First-principles data

When CsVI3 [#194] is calculated with HSE06 hybrid DFT, the computed least direct gap is 3.75 eV. We ran r2SCAN meta-GGA on Li4Ag2F11 [P-1] (remark: the magnetic order is undecided) and found that its net magnetic moment is 0.06 μB/atom. We ran DD-r2SCANH with spin-orbit coupling on Li4PbSnS4 [#156] and found that its computed band gap is 1.58 eV. When NaMo2O2(PO4)(P2O7) [#2] is calculated with r2SCAN+U (remark: the magnetic order is undecided), the net magnetic moment is 0.00 μB/atom. We ran DFT (PBE) on Eu2MgAg [Amm2] and found that its shear modulus is 9 GPa and its Young's modulus is 25 GPa. We ran r2SCAN meta-GGA on Ra3FeO5 [#72] and found that its formation energy is -2.39 eV/atom. When MgRhF7 [Imma] is calculated with r2SCAN meta-GGA, the energy to give off F2 is 1.38 eV per molecule and the mass that the first step gives off as F2 is 7.3 %. We ran r2SCAN+U on Mg2FeO4 [#12] and found that its density is 3.81 g/cm³ and its energy above competing phases is 59 meV/atom. When glaserite-type Rb3Lu(PO4)2 is calculated with r2SCAN meta-GGA, the density is 4.63 g/cm³, the energy above competing phases is -39 meV/atom and the cohesive energy is 5.36 eV/atom. When Cs2PbTe2 [Cmc21] is calculated with DFT (PBE), the computed least direct gap is 1.14 eV. We ran HSE06 hybrid DFT on SiB2O5 [#5] and found that its net magnetic moment is 0.00 μB/atom. When NbTcS2Br2 [#44] is calculated with r2SCAN meta-GGA, the formation energy is -1.00 eV/atom.